Simulation summary

Formula & Symmetry & Method & Remark & Result \\
\hline
WAl & P4/nmm & r2SCAN & - & bulk modulus 200 GPa \\
hexagonal MoP (10$\bar{1}$1) on top of orthorhombic AgCd$_2$GaS$_4$ (010) & - & r2SCAN+rVV10 & - & shortest distance across 2.48 Å; interface dipole -0.896 eV \\
rhombohedral Bi (0001) on top of hexagonal K$_3$Sb (0001) & - & r2SCAN+rVV10 & - & shortest distance across 3.45 Å; interface dipole 1.86 eV \\
cubic Nb (110) on top of cubic CsCl (110) & - & r2SCAN+rVV10 & this method failed a lab check: work of separation & work of separation 0.557 J/m² \\
orthorhombic ZnSiN$_2$ (100) deposited on orthorhombic SiB$_3$ (110) & - & r2SCAN+rVV10 with HSE06 band edges & - & valence offset (film less substrate) -1.55 eV; conduction offset (film less substrate) 1.15 eV \\
cubic Gd$_2$Ti$_2$O$_7$ (100) deposited on rhombohedral KPrO$_2$ (10$\bar{1}$4) & - & r2SCAN+rVV10 with HSE06 band edges & 4f levels left out & valence offset (film less substrate) -0.470 eV; conduction offset (film less substrate) -1.00 eV \\
tetragonal CoF$_2$ (101) on top of hexagonal WS$_2$ (0001) & - & r2SCAN+rVV10 & - & work of separation 0.361 J/m²; shortest distance across 2.86 Å; interface dipole 0.368 eV \\
orthorhombic InS (100) on top of monoclinic HfSe$_3$ (101) & - & r2SCAN+rVV10 & - & work of separation 0.271 J/m²; shortest distance across 2.65 Å; interface dipole 1.07 eV \\
cubic LuIr$_2$ (110) on top of hexagonal NbN (10$\bar{1}$0) & - & r2SCAN+rVV10 & - & work of separation 3.00 J/m²; shortest distance across 2.02 Å; contact potential -0.809 eV \\
orthorhombic AgCd$_2$GaS$_4$ (100) on top of cubic SrCl$_2$ (110) & - & r2SCAN+rVV10 & - & work of separation 0.381 J/m²; shortest distance across 2.25 Å; interface dipole 1.19 eV \\
rhombohedral NaInSe$_2$ (11$\bar{2}$0) deposited on tetragonal CuInSe$_2$ (110), lattice match 2 & - & r2SCAN+rVV10 with HSE06 band edges & - & valence offset (film less substrate) -0.728 eV; conduction offset (film less substrate) 0.312 eV \\
Pnma BaCl2(101) on P-1 HfZrO4(110) [baddeleyite (110)] & - & r2SCAN+rVV10 with HSE06 band edges & - & valence offset (film less substrate) -0.762 eV; conduction offset (film less substrate) 0.120 eV \\
CdS$_{0.75}$Te$_{0.25}$/In$_{0.5}$Ga$_{0.5}$As heterostructure, pseudomorphic on InP(110) & - & HSE06 with spin–orbit coupling & this method failed a lab check: barrier for electrons & electron barrier from the first layer into the second -0.0944 eV \\
cubic Cu$_3$NbSe$_4$ (110) deposited on hexagonal WSe$_2$ (0001) & - & r2SCAN+rVV10 with HSE06 band edges & - & valence offset (film less substrate) 0.348 eV; conduction offset (film less substrate) 1.08 eV \\
P63/mmc Lu(0001) on Fm-3m Cu(111), fit 3 & - & r2SCAN+rVV10 & - & work of separation 3.43 J/m²; shortest distance across 2.58 Å; contact potential -1.22 eV \\
Ti$_3$Cu electrode on amorphous SiO$_2$ & - & r2SCAN with HSE06 band edges & a learned potential made the glass; doubtful & hole barrier 5.36 eV \\